Mo(N(CH₃)₂)4 on Mo(321) with 7.2 C atoms per nm² preadsorbed, 1.67 nm² cell by optB88-vdW//rev-vdW-DF2 (remark: the same calculation in rev-vdW-DF2 missed its lab check on clean surfaces; the surface itself rearranges; an adsorbed state may be short-lived) → chemisorption or physisorption energy (negative if bound) -4.65 eV